Calculated properties

Rb2AgBiCl6 [I4/m], (100) surface, 7.3 Å film / DFT-HSE06 / surface energy 0.15 J/m2
BaZn2Al [R3m], (11-20) surface, 4.3 Å film / DFT-HSE06 (remark: doubtful: it includes the strain energy of another functional's geometry) / surface energy 0.64 J/m2
LaCuAlSi2(100) slab [I-4m2, No. 119], 4.1 Å film / WC (remark: doubtful: it includes the strain energy of another functional's geometry) / surface energy 1.40 J/m2
Sr2Ag6In(11-20) slab [P-3m1, No. 164], 12.3 Å film / DFT-PBEsol / surface energy 0.84 J/m2
HfZr4C4(001) slab [I4/m, No. 87], 9.3 Å film / DFT-r2SCAN / surface energy 1.74 J/m2
RbBS3 [P21/c], (001) surface, 8.4 Å film / MACE-MPA-0+D3(BJ) (machine-learned potential) / surface energy 0.49 J/m2
TlMnCl3 [Pnma], (010) surface, 3.8 Å film / DFT-r2SCAN / surface energy 0.15 J/m2
SrMgGaGe2(100) slab [I-4m2, No. 119], 8.6 Å film / DFT-PBEsol / surface energy 0.84 J/m2
HfAu5(100) slab [C2/m, No. 12], 8.8 Å film / HSE12s (remark: doubtful: it includes the strain energy of another functional's geometry) / surface energy 1.09 J/m2
TiTa2Si2(100) slab [P4/mbm, No. 127], 13.2 Å film / BEEF-vdW (remark: doubtful: it includes the strain energy of another functional's geometry) / surface energy 2.93 J/m2
Ir2InGa [P4/mmm], (110) surface, 6.3 Å film / HSE12s+SOC (remark: doubtful: it includes the strain energy of another functional's geometry) / surface energy 1.80 J/m2
Cu3Al(11-20) slab [P3m1, No. 156], 5.3 Å film / PET-MAD-S 1.6 (machine-learned potential) / surface energy 1.53 J/m2